r2SCAN meta-GGA gives AgCu3Zn2 (C2/m) an ε′(633 nm) of -16 and a dielectric loss factor ε″ at 633 nm wavelength of 2.6.
r2SCAN meta-GGA gives AlAu4Mg3 (P4/mmm) a hyperbolic window width of 0.00 eV and a mean imaginary dielectric constant ε₂ due to interband transitions at wavelengths of 800 to 2500 nm of 32.
r2SCAN meta-GGA gives AsFRuSr (P4/nmm) a formation enthalpy of -2.11 eV atom⁻¹.
r²SCAN+rVV10 gives GaNaSe4Zn2 (I-42m) an electron effective mass m* of 0.17 m_0.
r²SCAN+rVV10 predicts that CsMnScSe3 (Cmcm) has a highest spin moment in any atom-centred sphere of 4.05 μ_B.
r2SCAN meta-GGA gives Ga5Bi (Cmmm) a Bi 6p orbital occupancy per atom of 2.8 and an occupied Bi 6p band centre relative to E_F of -3.09 eV.
r²SCAN+U gives BiCr2MnO8 (Cmmm) a L* of 56, a colour parameter a* of 2, a colour coordinate b* of -3 and a CIELAB chroma of 3.
r²SCAN+rVV10 predicts that C4H11B10ClNO3Re (P1) has a shortest H–C bond length of 1.08 Å, a shortest C–O bond length of 1.13 Å, a shortest N–O bond length of 1.15 Å, a shortest H–B bond length of 1.18 Å, a shortest B–B distance of 1.73 Å and a shortest N–Re bond length of 1.80 Å.
r2SCAN meta-GGA gives Pt9Sn2Zn (P4/mmm) a Pt 5d orbital occupancy per atom of 9.0, an occupied Pt 5d band centre relative to E_F of -3.31 eV, a Zn 3d orbital occupancy per atom of 10, an occupied Zn 3d band centre relative to E_F of -6.94 eV, a Sn 5s orbital occupancy per atom of 1.5 and an occupied Sn 5s band centre relative to E_F of -7.87 eV.
r²SCAN+U gives FLiNaNiO4P (P21/c) a m*_h (4° off [10−1]) of 3.5 m_0, a hole mass along the b-axis of 5.8 m_0 and a m*_h (21° off [101]) of 9.5 m_0.
r²SCAN+rVV10 gives C7H11LaN10O6 (I212121) a principal component of the electric field gradient at the lanthanum site of -11.9 ×10²¹ V/m², a quadrupole asymmetry parameter for lanthanum of 0.97, an abs(C_Q) for La of 59.3 MHz and a highest La NQR frequency of 11.4 MHz.
r²SCAN+rVV10 gives SrCeAgSe3 (Cmcm) an electron DOS mass m_de of 5.7 m_0, a conduction-band effective DOS at 300 K of 3.4e+20 cm⁻³, an energy of the next same-spin conduction band above the lowest conduction band of 0.00 eV, a hole DOS mass m_dh of 33 m_0, a VB effective density of states at 300 K of 4.7e+21 cm⁻³ and a spacing between the uppermost valence band and the next one of like spin of 0.00 eV.